Calculated properties

formula  symmetry  functional  result  measured
Zr2NbN  Immm  rMS-RPBEl  DOS within ~0.2 eV of E_F 0.679 states/eV per atom; mean magnitude of the group velocity on the Fermi surface 2.667 10⁵ m/s  -
AuMgSb  P63mc  HSE06  DOS within ~0.2 eV of E_F 0.160 states/eV per atom  -
FePd (iron palladium)  R-3m  PBEsol  DOS within ~0.2 eV of E_F 0.858 states/eV per atom; mean magnitude of the group velocity on the Fermi surface 3.842 10⁵ m/s; spin polarization near the Fermi level -67.80 %; largest on-site spin moment 2.845 Bohr magnetons; element-resolved orbital moment for the most magnetic element 0.078 Bohr magnetons  FePd (CuAuI type, P4/mmm): ordered moment 2.85 μB (for Fe)
FeSc3N  Pm-3m  r²SCAN+SOC  DOS within ~0.2 eV of E_F 0.682 states/eV per atom; largest on-site spin moment 2.790 Bohr magnetons; maximum absolute local orbital moment 0.055 Bohr magnetons  -